DFT results

TlIn5Se7 [#11] was studied in DFT (r2SCAN), where its computed E_P at the smallest direct gap equals 0.00 eV.
CuGeAsS [#29] was studied in r2SCAN+rVV10, where its computed E_P at the smallest direct gap equals 1.73 eV.
Within r2SCAN+rVV10, chalcopyrite CuBSe2 [#122] (gap: HSE06, wavelength: 589, thickness: 500) is found to have a computed E_P at the smallest direct gap of 0.00 eV.
Ag2CdSiTe4 [I-42m] was studied in DFT (r2SCAN), where its computed E_P at the smallest direct gap equals 3.91 eV.